DFT results

Compound, System, Method, Remark, Gain of s electrons in the atom's sphere (relative to the same atom without the defect)
amorphous InGaZnO4 of low density (5.24 g/cm³), "In atom (with a share of the trapped electrons; neighbours O at 2.16, 2.19, 2.35 and 2.44 Å; nearest metal In at 2.97 Å; 4.5 Å from the defect) at interstitial H (charge -1; as a hydroxyl; nearest metals Zn at 2.5 Å, In at 2.7 Å, Zn at 2.7 Å, Ga at 3.0 Å and Zn at 3.2 Å)", DFT (r2SCAN), "a learned potential made the glass; metals trap two of the electrons, and in HSE06 such forms are almost never as stable as charge +1; includes a lasting rearrangement of the glass", 0.17